DFT results

| compound | symmetry | method | lattice parameter a [Å] | c-axis length [Å] |
|---|---|---|---|---|
| ordered Mg0.5Zn0.5O | R3m | DFT-LDA | 3.195 | 31.16 |